First-principles data

| formula | space group | system | theory | remark | result |
|---|---|---|---|---|---|
| a single Al adatom on monolayer MoS2 under 3% of biaxial tension | - | - | rev-vdW-DF2 | the same calculation in r2SCAN+rVV10 missed its lab check on metal adatoms | adatom adsorption energy E$_{ads}$ (gas-phase atom as zero, negative if bound) -1.906 eV |
| zirconium disilicide | Cmcm | Pt$_\text{i}$ defect | r2SCAN | not checked against measurements | heat of solution of Pt from bulk platinum -0.71 eV |
| non-crystalline Ga-Zn oxide of metal composition Ga:Zn = 2:1 | - | 13 O atoms (those within 4 Å of the defect) at interstitial H (charge -1; as H on metal; nearest metals Zn at 1.6 Å, Zn at 1.7 Å, Zn at 2.8 Å, Ga at 3.0 Å and Zn at 3.1 Å) | r2SCAN | not checked against measurements; a learned potential made the glass; usually not the lowest form at this charge; without the cell's charged background, about 0.2 eV higher per unit of positive charge | mean O 1s binding energy shift in the initial-state approximation, relative to the same atoms without the defect -0.08 eV |
| migration of Si along a Σ3 [1$\bar{1}$0](112) symmetric tilt grain boundary in fcc-Rh | - | - | r2SCAN | this method missed its lab check | energy barrier for migration along [1$\bar{1}$0] of the pair formed by Si on a Rh site and a Rh vacancy 0.90 eV; energy barrier for migration along [11$\bar{1}$] of the pair formed by Si on a Rh site and a Rh vacancy 0.94 eV; barrier to silicon migration by an interstitial or interstitialcy mechanism along [1$\bar{1}$0] 1.41 eV; barrier to silicon migration by an interstitial or interstitialcy mechanism along [11$\bar{1}$] 2.32 eV |
| ZrSiO4 | I41/amd | F on O's site next to a vacancy of O, charge -2, spin 1/2, about Cs symmetry, nucleus: O with 1 Si at 1.62 Å and 2 Zr at 2.13 to 2.26 Å, 3.88 Å from the atom with the most spin, mean of 2 alike | HSE06 | - | ¹⁷O A-tensor eigenvalue of smallest magnitude -7.81 MHz; intermediate-magnitude principal value of the ¹⁷O hyperfine tensor -7.99 MHz; principal component of A(¹⁷O) with the largest absolute value -11.9 MHz; core correction A$_{1c}$ to the ¹⁷O Fermi-contact hyperfine coupling 0.74 MHz |
| reaction Zr(C$_{2}$H$_{5}$)Br$_{3}$* + H* → ZrBr$_{3}$* + C$_{2}$H$_{6}$* on Al-terminated D023-ZrAl$_{3}$(110) | - | - | RPBE//rev-vdW-DF2 | this method puts whole depositions too far uphill | surface reaction energy ΔE, each adsorbate in its own cell -0.29 eV |
| hydroxylated wurtzite ZnO(0001) with a bridging OH density of 5.6 × 10¹⁴ cm⁻² | - | surface Zn atom (bonded to 4 O; 1.3 Å below the adsorbate-free surface's top heavy atom) beside intact adsorbed SiH4, adsorbed at an areal density of 0.92/nm² | r2SCAN ΔSCF on r2SCAN+rVV10 geometries | its lab check passed, but had no case like this; the slab has an unscreened polarization field; at best metastable, as a reacted form is lower; a bond of the surface opens | ΔBE_final(Zn 2p3/2) vs. substrate peak 0.20 eV |
| dimerized Si(100) slab (2×1 reconstruction, one terminal H per dimer atom) | - | band of the skeletal bend at CH bonded to two C and Ru (mixed with the antisymmetric Ru-C stretch of CH bonded to two C and Ru; 2 modes per cell) at the reacting site after the step Si-H* + RuCp2 → Si-Ru(C5H5)* + CpH, lateral cell size 1.2 nm² | r2SCAN+rVV10 | not checked against measurements; the product may have lower forms | surface-normal component of the infrared intensity per cell 0.9 km/mol |
| B-O bond-breaking reaction of water with the borosilicate glass model B(OH)F-OSi(OH)$_{3}$ in aqueous solution (aided by NH$_{3}$) | - | 3 extra explicit H2O, [etchant] = 1 M, associative pathway | PBE0-D3(BJ)/SMD//B3LYP-D4 | this method missed its lab check | maximum Gibbs energy rise from the reactants or any minimum to a later transition state at 25 °C 56.4 kJ mol⁻¹; log10 of the reaction rate per bond in 1/s from the Eyring equation at 25 °C with 1 M etchant 2.9 |
| isolated Nb adatom on the bare ZrN(100) surface | - | unreacted with the surface | RPBE | the same calculation in r2SCAN+rVV10 missed its lab check | atomic binding energy to the surface, referenced to the atom in vacuum (positive if bound) 3.42 eV |
| (010) β-Ga$_{2}$O$_{3}$ hydroxylated to 5.8 bridging and 5.8 terminal OH/nm² | - | surface Ga atom (bonded to 5 O, and to C of the adsorbate; 1.6 Å below the adsorbate-free surface's top heavy atom) beside the adsorbed product of the step O-GaMe2* → O-Ga(CH2)* + CH4 (earlier: GaMe3 binds at O-H and loses Me as CH4), adsorbed at an areal density of 0.73/nm² | PBEsol ΔSCF on r2SCAN+rVV10 geometries | its lab check passed, but had no case like this; its calibration, in a metal, may not carry over; the product may have lower forms | binding energy E$_{b}$ of the gallium 2p3/2 level with respect to the vacuum level of the surface without adsorbates (calibrated to one measured line) 1121.94 eV |
| (110)-oriented tungsten with 4.7 × 10¹⁴ oxygen atoms/cm² added to its bare surface | - | recoil ejection of W from the surface, single MD trajectory, 12.58 eV outward normal recoil of W (10 W-W, 2 W-O surface bonds, depth 1.15 Å below the top atom), cell area 0.85 nm², 0 K | r2SCAN molecular dynamics | - | backward pull on the W atom 15.43 fs into the trajectory 4.97 eV/Å; backward pull on the W atom 32.27 fs into the trajectory 2.67 eV/Å; backward pull on the W atom 47.24 fs into the trajectory 3.01 eV/Å; backward pull on the W atom 68.24 fs into the trajectory 3.43 eV/Å; backward pull on the W atom 89.24 fs into the trajectory 3.23 eV/Å; backward pull on the W atom 116.24 fs into the trajectory 3.43 eV/Å |